Calculated properties

crystal  space group  method  V/N [Å³ per atom]
YInSe2  R-3m  r²SCAN50  29